Relaxed structures from a DFT study of the etch step *AsH + HCl(g) → Cl (on 1 In) + *AsH-H (HCl splitting its H-Cl bond; once the site has reacted with 1 HCl) on bare In0.5Ga0.5As(110)

They can include metastable forms, forms that only their symmetry keeps from distorting, and reference structures, such as a clean host or a free molecule. Many lattices were held, and may come from another functional. Learned potentials proposed many of the starting structures, and made any amorphous part.

A slab (30 As, 2 Cl, 15 Ga, 2 H and 15 In atoms), relaxed in r2SCAN+rVV10 with the first 24 atoms held:
64
Lattice="10.1604 0 0 -0.0606 14.3474 0 0 0 25" pbc="T T F"
As 9.29 2.441 6
As 2.495 7.223 6.001
As 5.863 12.005 6.002
As 2.868 0.101 6.187
As 6.235 4.884 6.186
As 9.6 9.665 6.185
In 0.324 0.246 6.726
In 3.692 5.027 6.726
In 7.057 9.808 6.729
Ga 7.025 2.679 6.833
Ga 0.23 7.46 6.834
Ga 3.598 12.243 6.835
As 5.894 1.146 8.337
In 0.028 3.471 8.277
As 9.26 5.927 8.338
In 3.393 8.253 8.278
As 2.467 10.711 8.339
In 6.761 13.036 8.279
Ga 3.418 1.101 8.382
Ga 6.785 5.884 8.382
Ga -0.008 10.668 8.379
As 2.648 3.445 8.492
As 6.013 8.226 8.495
As 9.381 13.01 8.493
As 5.929 4.761 10.432
As 9.277 9.531 10.402
As 2.497 14.31 10.427
In 6.815 2.296 10.516
As 9.45 2.251 10.511
Ga 3.452 4.677 10.492
As 2.683 7.047 10.54
In 0.058 7.087 10.482
Ga 6.789 9.48 10.496
In 3.444 11.858 10.489
Ga 0.033 14.246 10.496
As 6.068 11.858 10.563
Ga 0.163 3.528 12.424
As 2.592 3.49 12.509
As 5.914 8.295 12.483
As 9.249 13.122 12.485
As 6.032 1.032 12.646
As 9.413 5.806 12.627
Ga 3.444 8.251 12.59
In -0.013 10.62 12.628
As 2.637 10.593 12.636
In 3.403 0.97 12.71
In 6.768 5.813 12.709
Ga 6.768 13.034 12.678
Ga 0.333 7.408 14.103
Ga 3.79 12.098 14.171
In 3.64 5.09 14.279
In 7.065 9.81 14.252
As 9.168 2.648 14.445
Ga 6.608 2.408 14.598
In 0.399 13.56 14.668
As 2.655 7.423 14.786
As 9.54 9.452 14.946
As 6.091 12.126 14.872
H 9.929 1.464 15.025
As 6.086 4.742 15.014
As 2.849 14.159 15.045
H 9.595 3.612 15.528
Cl 6.282 1.247 16.413
Cl 9.244 12.967 16.532

A slab (30 As, 2 Cl, 15 Ga, 2 H and 15 In atoms), relaxed in r2SCAN+rVV10 with the first 24 atoms held:
64
Lattice="10.1604 0 0 -0.0606 14.3474 0 0 0 25" pbc="T T F"
As 9.29 2.441 6
As 2.495 7.223 6.001
As 5.863 12.005 6.002
As 2.868 0.101 6.187
As 6.235 4.884 6.186
As 9.6 9.665 6.185
In 0.324 0.246 6.726
In 3.692 5.027 6.726
In 7.057 9.808 6.729
Ga 7.025 2.679 6.833
Ga 0.23 7.46 6.834
Ga 3.598 12.243 6.835
As 5.894 1.146 8.337
In 0.028 3.471 8.277
As 9.26 5.927 8.338
In 3.393 8.253 8.278
As 2.467 10.711 8.339
In 6.761 13.036 8.279
Ga 3.418 1.101 8.382
Ga 6.785 5.884 8.382
Ga -0.008 10.668 8.379
As 2.648 3.445 8.492
As 6.013 8.226 8.495
As 9.381 13.01 8.493
As 5.923 4.754 10.417
As 9.292 9.534 10.423
As 2.495 14.324 10.443
In 6.834 2.301 10.5
As 9.466 2.266 10.528
Ga 3.441 4.671 10.506
As 2.691 7.043 10.539
In 0.071 7.079 10.486
Ga 6.802 9.488 10.485
In 3.423 11.864 10.492
As 6.048 11.857 10.547
Ga 0.017 14.252 10.487
Ga 0.124 3.509 12.508
As 2.581 3.527 12.537
As 5.904 8.299 12.453
As 9.24 13.06 12.459
As 6.063 1.049 12.646
In 6.802 5.839 12.65
As 9.437 5.812 12.642
Ga 3.44 8.214 12.612
As 2.646 10.563 12.633
Ga 6.759 13.037 12.636
In 3.444 1.042 12.7
In 0.015 10.605 12.675
Ga 0.35 7.39 14.149
In 7.041 9.792 14.23
Ga 3.729 12.101 14.162
In 0.407 0.025 14.277
In 3.666 4.997 14.423
As 9.269 2.312 14.456
Ga 6.731 2.5 14.52
As 2.678 7.387 14.815
As 6.061 12.127 14.825
As 6.202 4.818 14.957
As 9.51 9.438 14.967
As 2.786 14.168 15.021
H 9.844 3.069 15.633
Cl 5.936 1.481 16.387
H 4.231 2.533 16.495
Cl 3.078 3.231 16.59
